Computed values

* Mo2TeS3 (space group Cm), sheet, 1 layer: r²SCAN+rVV10 calculated band gap 1.62 eV
* (100)-oriented monoclinic In2O3 surface (space group C2/m, monoclinic), 5.8 Å film: HSE06@PBE calculated band gap 2.09 eV [measured: bulk In2O3 (bixbyite, Ia-3): band gap = 2.9 eV (direct)]
* tetragonal Pb2TiSnO6 (space group I4mm, tetragonal): PBE0 calculated band gap 4.17 eV
* Li2MnO2F (space group Cc), (010) surface, 8.7 Å film: LDA+U calculated band gap 0.40 eV
* Sn2SeTe (space group R-3m), (11-20) surface, 4.3 Å film: HSE06 hybrid DFT calculated band gap 1.51 eV
* zinc-blende Si0.5Ge0.5: DFT (PBE) calculated band gap 0.57 eV [measured: Si0.5Ge0.5 (alloy, amorphous): optical gap = 1.43 eV (film, hydrogenated a-Si,Ge:H, about 50 at.% Ge, magnetron sputtered, Tauc plot)]
* (11-20)-oriented hexagonal NbMoN2 surface (space group P-6m2, hexagonal), 7.2 Å film: DFT (PBEsol) calculated band gap 0.00 eV
* (110)-oriented rock-salt LiCl surface, 5.4 Å film: HSE06@PBE calculated band gap 5.86 eV [measured: bulk LiCl (rock salt, Fm-3m): band gap = 9.4 eV (mostly low-temperature values)]